crystal, space group, method, mixing energy relative to BAs and GaAs in the P63mc structure [meV atom⁻¹]
GaB₂As₃, "Cmc2₁, orthorhombic", MACE-MPA-0 (machine-learned potential), 174.2
Ga₂BAs₃, "Cmc2₁, orthorhombic", GGA-PBEsol, 62.11